GGA-PBEsol predicts that AgInSn intermetallic in P42/mmc has a DOS near EF (about ±0.2 eV) of 0.372 states/eV per atom, a Drude ħω_p (rms average over x, y and z) of 7.376 eV, a Drude plasma frequency for light polarized in the basal plane of 7.502 eV, a Drude ħω_p (c-axis component) of 7.116 eV, a directionally averaged resistivity–mean free path product of 10.71 10⁻¹⁶ Ω m² and a ρλ perpendicular to the c-axis of 10.40 10⁻¹⁶ Ω m².
r2SCAN+rVV10 predicts that Hf4W intermetallic in I4/m has a DOS near EF (about ±0.2 eV) of 1.156 states/eV per atom.
HSE12 predicts that Nb2CSi in P63/mmc has a DOS near EF (about ±0.2 eV) of 0.252 states/eV per atom, a Hill shear modulus of 126.7 GPa, a VRH-averaged elastic modulus E of 322.0 GPa, a c11 of 335.1 GPa, a c12 of 165.1 GPa and a c13 of 180.1 GPa.
AM05 gives Cu2Al3 intermetallic in P-3m1 a DOS near EF (about ±0.2 eV) of 0.248 states/eV per atom.
HSE predicts that the yttrium titanium silicide YTiSi in P4/nmm has a DOS near EF (about ±0.2 eV) of 0.742 states/eV per atom.
HSE gives In3P2As in P-3m1 (+1% axial strain along [0001] at fixed cross-section) a DOS near EF (about ±0.2 eV) of 0.362 states/eV per atom.
GGA-PBEsol predicts that Mo2PtAu in Cmmm (on the lattice of Nb2PtAu) has a DOS near EF (about ±0.2 eV) of 1.003 states/eV per atom, a mean Fermi speed of 3.455 10⁵ m/s, a Drude ħω_p (rms average over x, y and z) of 5.656 eV and a directionally averaged resistivity–mean free path product of 7.543 10⁻¹⁶ Ω m².
vdW-DF2 gives ZrV2Al2 intermetallic in P4/mbm (in the unit cell of ZrTi2Al2) a DOS near EF (about ±0.2 eV) of 1.117 states/eV per atom.
HSE gives the scandium titanium nitride Sc2TiN2 in Immm (in the unit cell of Sc2ZrN2) a DOS near EF (about ±0.2 eV) of 0.461 states/eV per atom.
r²SCAN gives the lanthanum silver tin germanide LaAg2SnGe in I4mm a DOS near EF (about ±0.2 eV) of 0.235 states/eV per atom, a Drude ħω_p (rms average over x, y and z) of 3.986 eV, a Drude plasma frequency for light polarized in the basal plane of 4.170 eV, a Drude ħω_p (c-axis component) of 3.591 eV, a directionally averaged resistivity–mean free path product of 24.71 10⁻¹⁶ Ω m² and a ρλ perpendicular to the c-axis of 24.21 10⁻¹⁶ Ω m².
TM predicts that 4H-Ag (uniaxial strain ∥ [11-20]: +1.2%) has a DOS near EF (about ±0.2 eV) of 0.276 states/eV per atom, a mean Fermi speed of 13.37 10⁵ m/s, an E_strain of 0.897 meV/atom and an applied uniaxial stress (σ > 0 for tension) of 1.338 GPa.
LDA gives ScRhAu4 intermetallic in C2/m a DOS near EF (about ±0.2 eV) of 0.544 states/eV per atom.